When the reaction TiCl4 → TiCl3* + Cl* at a full inhibitor layer of acetic acid (bound by AcOH → C2H3O2* + ½ H2; 7.6 per nm²), less one molecule per cell, on clean Ru(0001) surface (1.57 nm² supercell) is calculated with rev-vdW-DF2//r2SCAN+rVV10 (remark: not checked against measurements; includes a rearrangement of the surface), the reaction energy (from the separated reactants to the adsorbed products) is -0.52 eV.

We ran PBEsol ΔSCF on HSE06 geometries on a Si atom (bonded to 3 O at 1.60 to 1.61 Å and 1 Cl at 2.02 Å; bonded to the added Cl; 3.8 Å into the amorphous SiO2 from the interface) at an O dangling bond (backed by one Si) with Cl in place of the O (charge 0; 4.0 Å into the amorphous SiO2 from the interface) in a stack of SiO2/Si(001) (remark: atoms' shifts narrowly missed their lab check; one small model of the interface; the frozen core made Si's shifts 12% too large in test molecules; includes this model's interface dipole) and found that its core-level Si 2p binding-energy shift (relative to the mean line inside the Si without the defect) is 3.74 eV, its initial-state part of the Si 2p shift (relative to the mean line inside the Si without the defect) is 1.61 eV and its final-state (screening) part of the Si 2p shift (relative to the mean line inside the Si without the defect) is 2.13 eV.

When interstitial N in 2H-WSe2 [P63/mmc] is calculated with DD-RSH-CAM (remark: a lower state may be missing; this method missed its lab check), the transition level above valence band (0/-1) is 0.71 eV and the transition level below conduction band (0/-1) is 0.79 eV.

We ran HSE06 ΔSCF on r2SCAN geometries on a Ga atom (neighbours O at 1.92, 1.97, 1.97, 2.00, 2.01 and 2.12 Å; nearest metal Ga at 2.89 Å; 3.63 Å from the defect) at interstitial H (charge +1; as a hydroxyl; nearest metals Ga at 2.4 Å, Ga at 2.5 Å, Ga at 2.8 Å, Ga at 3.3 Å and Ga at 3.3 Å) in Ga2O3 in the amorphous phase (remark: not checked against measurements; a learned potential made the glass; includes a lasting rearrangement of the glass; without the cell's charged background, about 0.2 eV higher per unit of positive charge) and found that its core-level Ga 2p binding-energy shift (relative to its element's mean in the defect-free film) is -0.49 eV.

When the gas-phase dissociative ionization e⁻ + Hf(MeCp)(NMe2)2 → Hf(NMe2)2 + MeCp⁺ + 2 e⁻ is calculated with ωB97M-V//ωB97X-D3(BJ) (remark: not checked against measurements; a ground state's spin is unsure), the thermochemical threshold energy at 0 K is 12.12 eV.

When the reaction N-H* + HfCpCl3 → N-Hf(C5H5)Cl2* + HCl (HfCpCl3 = trichloro(cyclopentadienyl)hafnium) on NH2/NH3-terminated AlN(0001), with NH2 on 3/4 and NH3 on 1/4 of the topmost Al atoms (1.00 nm² supercell) is calculated with ωB97M-V//r2SCAN+rVV10 (remark: not checked against measurements; the polar slab has an unscreened field), the reaction energy (from the separated reactants to the separated products) is -0.15 eV.

When SiH3SiH2 on N(CH3)2/Mo(110) at a precoverage of 4.5 N(CH3)2/nm² (surface cell area 1.12 nm²) is calculated with optB88-vdW//rev-vdW-DF2 (remark: the same calculation in rev-vdW-DF2 missed its lab check on clean surfaces; the layer rearranges into a higher form than its reference, and a lower one may exist; an adsorbed state may be short-lived), the formation energy (against SiH4(g) and H2(g)) is -1.21 eV and the change in adsorption energy from the clean surface (positive if weaker) is 0.89 eV.

We ran transition-state theory on rev-vdW-DF2//r2SCAN+rVV10 on the reaction MoCl5 → MoCl4* + Cl* at a full inhibitor layer of (dimethylamino)trimethylsilane (bound by SiMe3(NMe2) → SiC5H14N* + ½ H2; 2.0 per nm²) on clean Co(0001) surface (A = 1.47 nm², P = 10 Pa) (remark: not checked against measurements; an unconfirmed saddle; the inhibitors move aside, over an unknown barrier; with estimated vibrations) and found that its Arrhenius activation energy of the reaction from the adsorbed state (400 °C) is 0.36 eV, its log10 of the rate constant of the reaction from the adsorbed state in s⁻¹ (400 °C) is 10.5, its log10 of the reverse rate constant in s⁻¹ (400 °C) is 12.5 and its log10 of the forward rate per site in s⁻¹, ignoring the reverse reaction (400 °C) is 4.1.

We ran r2SCAN+rVV10 on the removal of one surface atom as InCl3(g) on Cl-substituted a-InGaZnO4 (initially bare, 7.7 O nm⁻² replaced, 2 Cl for each) (1.16 nm² surface cell) (remark: not checked against measurements; a rebuilt layer, which a real surface needn't reach; an upper bound; one patch of a glass that a learned potential made) and found that its removal energy (at the easiest site found, with any ligands taken from the surface) is 1.34 eV.

We ran rev-vdW-DF2 on ZrCp(NMe2)3 adsorbed on TiN(111), with a full layer of O in the places of the next N (undissociated, 0.68 molecules/nm²) (remark: not checked against measurements; an idealized termination; a bond of the surface opens) and found that its adsorption energy (negative if bound) is -1.83 eV.

When the •C≡Si3 defect near the interface of SiO2 on polar-face 4H-SiC in model 4 (at a depth of 0.9 Å in 4H-SiC, measured from interface 2 between its C face (000-1) and SiO2) is calculated with r²SCAN (remark: one site in one model; shallow levels aren't counted), the stable charge with the Fermi level at the VBM of 4H-SiC is 0.00 e and the stable charge with the Fermi level at the CBM of 4H-SiC is -1 e.

When XeF2 adsorbed on hydroxylated monoclinic ZrO2(-111), with 4.5 bridging OH per nm² (coverage 0.75 per nm², reacted: split into Xe (unbound) and 2 × F (on Zr), 2 Xe-F bonds opened) is calculated with HSE06-D3//r2SCAN+rVV10 (remark: not checked against measurements; other products may be lower), the reactive adsorption energy from the gas (negative if exothermic) is -3.40 eV.

We ran PBEsol on HSE06 geometries on a H–H defect pair (H_i–H_i) in ordered Hf0.5Zr0.5O2 [No. 7] (polar orthorhombic phase, Hf and Zr in alternate (001) planes, charge -1, spin 1/2, about C1 symmetry, nucleus: Zr with 7 O at 2.06 to 2.33 Å and 1 H at 2.22 Å, 3.71 Å from the atom with the most spin) (remark: hardly checked against measurements for such a metal; this charge is never the stable one; much of the isotropic part may be the PAW potential's error; the isotropic part is numerically unsure by about 3 MHz; the orbital term is left out, and may be large; the isotropic part lacks core polarization) and found that its isotropic ⁹¹Zr hyperfine coupling a is 10.8 MHz.

We ran r2SCAN ΔSCF on r2SCAN+rVV10 geometries on an N atom (bonded to 2 C and Zr; one of 3 alike) of intact adsorbed Zr(NMe2)4 on amorphous Si3N4 with areal densities of 4.3 × 10¹⁴ NH2/cm² and 4.3 × 10¹⁴ NH/cm² (coverage 0.86 × 10¹⁴ cm⁻²) (remark: its lab check passed, but had no case like this; one small patch, and a learned potential made the glass; the surface is metastable, as it has a lower form; partly dissociated, with a bond stretched by over 18%; a bond of the surface opens) and found that its core-level N 1s binding energy (from the vacuum level of the adsorbate-free surface, calibrated to one measured line) is 402.21 eV, its core-level N 1s binding-energy shift (relative to the substrate's own line) is 1.19 eV, its initial-state part of the N 1s shift (relative to the substrate's own line) is 0.98 eV and its final-state (screening) part of the N 1s shift (relative to the substrate's own line) is 0.21 eV.

When free-electron capture by gas-phase B2(OH)4 with loss of neutral B(OH)2 to form B(OH)2⁻ (parent molecule: tetrahydroxydiboron) is calculated with ωB97M-V//ωB97X-D3(BJ) (remark: not checked against measurements), the thermochemical threshold energy at 0 K is 3.90 eV.

We ran r2SCAN ΔSCF on r2SCAN+rVV10 geometries on an In atom (bonded to 3 Cl, and to 2 O of the surface) of intact adsorbed InCl3 on hydroxylated α-Al2O3(0001) (15.3 bridging OH/nm²) (coverage 0.73 × 10¹⁴ cm⁻²) (remark: its lab check passed, but had no case like this; its calibration, in a metal, may not carry over) and found that its core-level In 3d5/2 binding energy (from the vacuum level of the adsorbate-free surface, calibrated to one measured line) is 449.37 eV.

When surface-bound CH on the mixed Al/Ir-terminated (110) plane of IrAl (surface cell area 1.02 nm²) is calculated with r2SCAN+rVV10//rev-vdW-DF2 (remark: not checked against measurements; the surface itself rearranges), the mean formation energy per adsorbate (7.8 per nm², against CH4(g) and H2(g)) is 1.84 eV, the mean formation energy per adsorbate (9.8 per nm², against CH4(g) and H2(g)) is 1.99 eV and the mean formation energy per adsorbate (10.8 per nm², against CH4(g) and H2(g)) is 2.07 eV.

When N_O in amorphous In-Ga-Zn-O (In:Ga:Zn = 2:1:1) (site mean, EF set to the CBM, μ values = ½E(N2) and ½E(O2)) is calculated with HSE (remark: a learned potential made the glass; not checked against measurements, and a related check on crystals missed), the formation energy (charge +1) is 5.46 eV and the formation energy (charge -1) is 3.96 eV.

We ran r²SCAN on a Zn atom (bonded to 4 O; 3.67 Å from the defect) at an O vacancy holding two H (charge +2; as one H on metal and a hydroxyl; the missing O was bonded to 1 Ga and 3 Zn; nearest metals Ga at 1.8 Å, Zn at 2.1 Å, Zn at 2.3 Å, Zn at 2.8 Å and Zn at 3.3 Å) in amorphous phase of In-Ga-Zn-O with 1:3:6 cation stoichiometry (remark: such values missed their lab check; a learned potential made the glass; the structure isn't a minimum in HSE06) and found that its quadrupole coupling C_Q of ⁶⁷Zn is 17.0 MHz and its field-gradient asymmetry η is 0.81.

When an In atom (bonded to 6 O; 3.68 Å from the defect) at an O vacancy (charge 0; the missing O was bonded to 2 In and 1 Ga; nearest metals Ga at 1.6 Å, In at 2.0 Å, In at 2.6 Å, In at 2.9 Å and In at 3.7 Å) in amorphous In-Ga oxide (In:Ga = 3:1) is calculated with LAK on r2SCAN geometries (remark: such values missed their lab check, which had only other elements; a learned potential made the glass), the quadrupole coupling C_Q of ¹¹⁵In is 219 MHz.

When the reaction [C6H5N]H* + SiH3(NiPr2) → [C6H5N]SiH3* + HNiPr2 (SiH3(NiPr2) = (diisopropylamino)silane) at a full inhibitor layer of aniline (bound by aniline → C6H6N* + ½ H2; 5.4 per nm²), less one molecule per cell, on clean Cu(111) surface (A = 1.48 nm², P = 10 Pa) is calculated with transition-state theory on rev-vdW-DF2//r2SCAN+rVV10 (remark: not checked against measurements; a higher saddle may lie on the way; an unconfirmed saddle; other bonds change too; with estimated vibrations), the log10 of the net rate per site in s⁻¹, ignoring competing reactions (150 °C) is -18.7, the log10 of the net rate per site in s⁻¹, ignoring competing reactions (250 °C) is -15.4 and the log10 of the net rate per site in s⁻¹, ignoring competing reactions (350 °C) is -13.1.

When an isolated pair of neutral B and Ge atoms (lowest electronic state found, positive if the Ge end is positive) is calculated with scalar-relativistic r2SCAN, the dipole moment (0.35 Å apart) is 3.35 D, the dipole moment (0.4 Å apart) is 2.14 D, the dipole moment (0.45 Å apart) is 0.66 D, the dipole moment (0.5 Å apart) is 0.55 D, the dipole moment (0.6 Å apart) is 0.75 D and the dipole moment (0.7 Å apart) is 0.91 D.

When anatase-type TiO2 containing 1 oxygen vacancy and 1 Ti-site Pb for every 16 formula units (minimum-energy configuration among those examined, at zero applied stress) is calculated with r2SCAN+rVV10 (remark: this method missed its lab check; the rutile cell is partly reconstructed; the rutile cell can't hold a distortion that may lower it; these methods wrongly put other TiO2 phases below rutile), the energy relative to the rutile phase is -5.6 meV per formula unit.

When an isolated Ar⁰–Hg⁰ atom pair (lowest-energy state found, with respect to the isolated atoms) is calculated with scalar-relativistic PBE0 (remark: not checked against measurements), the interaction energy (0.3 Å apart) is 8338.0 eV, the interaction energy (0.35 Å apart) is 5620.2 eV, the interaction energy (0.4 Å apart) is 3899.3 eV, the interaction energy (0.45 Å apart) is 2767.8 eV, the interaction energy (0.5 Å apart) is 2014.6 eV and the interaction energy (0.6 Å apart) is 1141.3 eV.

We ran r2SCAN-D4/SMD//B3LYP-D4 on the reaction CH3C(O)OOH + [SiH2(OH)(BH3)]⁻ = CH3COOH + [SiH2(OH)(OBH3)]⁻ (aqueous, as written) (purely implicit solvation in pure water, undissociated molecules at 1 M) (remark: checked against only a few measurements) and found that its Gibbs energy of reaction at 25 °C is -462.4 kJ/mol.

When the reaction La-O + HF → La-F + H-O of one molecule with one La-O bond in La2Si2O7 glass (one La–O bond (2.38 Å, chosen for a low saddle-point energy), La under attack 6-fold coordinated by O, leaving O shared by 1 Si and 2 La at 105° and 138° to the bond) is calculated with rev-vdW-DF2 on r2SCAN+rVV10 geometries (remark: the same calculation in r2SCAN+rVV10 missed its lab check on reaction energies; a learned potential made the glass; other bonds change too; the search is unsure in glasses with a metal; the molecule falls apart with no barrier; the attacked bond doesn't fully break), the reaction energy (from the free gas and the empty glass, negative if favourable) is -1.69 eV.

When Mo on B's site in BN [F-43m] (charge +1, 2 unpaired electrons) is calculated with GGA-PBEsol (remark: from a small supercell, whose images affect the defect strongly), the distance from Mo to N (the 4 nearest N) is 1.85 Å and the stretching force constant between Mo and N (the 4 nearest N) is 26.3 eV/Å².

We ran rev-vdW-DF2 on COOH adsorbed on Rh(111) (remark: this method missed its lab check) and found that its formation energy (against H2O(g), CH4(g) and H2(g)) is 1.16 eV.

We ran r2SCAN+rVV10 on monoclinic (P21/c) HfO2 with Al on 6.25% of the cation sites and compensating vacancies on 1.56% of the O sites (clamped to the polar phase's (001) plane at +2% biaxial strain, in its own lowest orientation, one quasi-random Hf30Al2O63 cell) (remark: not checked against measurements) and found that its shortest edge of the pseudocubic cell is 5.098 Å, its middle edge of the pseudocubic cell is 5.100 Å and its longest edge of the pseudocubic cell is 5.327 Å.

We ran LAK on r2SCAN geometries on an O atom (bonded to 4 In; 3.30 Å from the defect) at interstitial H (charge +1; as a hydroxyl; nearest metals Zn at 2.3 Å, Zn at 2.5 Å, Zn at 2.5 Å, In at 2.6 Å and In at 2.7 Å) in amorphous In-Ga-Zn oxide (In:Ga:Zn = 3:1:2) (remark: such values missed their lab check; a learned potential made the glass; the sign means little, as η is near 1) and found that its quadrupole coupling C_Q of ¹⁷O is -0.94 MHz.

We ran HSE on Ta in an interstitial position (Ta_i) in 4H-SiC (N↑ − N↓ equivalent to 1 μB at q = +2 and 0 μB at q = +1) and found that its transition level above valence band (+2/+1) is 1.68 eV and its transition level below conduction band (+2/+1) is 1.46 eV.

When the second transition state in the aqueous cleavage of the Si-N bond of Si(OH)3-NH2 (a cluster model of silicon nitride) by water (helped by H3PO4) (3 further explicit waters, etchant at 1 mol/L, associative path; at this point: H transfer) is calculated with B3LYP-D4/C-PCM, the Si-N distance (bond to the leaving group) is 1.964 Å and the magnitude of the imaginary frequency is 639 cm-1.